{"formula": "triclinic ordered Ba1.5Sr0.5Cu2O3", "sg": "P1, no. 1", "xc": "hybrid DFT (HSE06)", "excess enthalpy over a mechanical mixture of C2/m Ba2Cu2O3 and C2/m Sr2Cu2O3 [meV per atom]": 3.674}